Computed values

As measured, unstrained TiO2 (brookite, Pbca) has a band gap of 3.2 eV (approximate). GFN1-xTB (tight binding) gives brookite TiO₂ (space group Pbca) (applied [001]–[100] shear of +1.8%) a theoretical band gap of 2.06 eV. vdW-DF-cx predicts that monoclinic Na₆AsPS₈ (space group Pm) (uniaxial [001] strain of +2%) has a theoretical band gap of 2.25 eV. HSE06 hybrid DFT gives tetragonal CoPt₅Zn₄ (space group P4/mmm) (biaxial ε_∥ = -0.5%, (001) plane) a theoretical band gap of 0.00 eV. rev-vdW-DF2 gives Sc2CdGeO5 (space group P3m1) a theoretical band gap of 1.49 eV.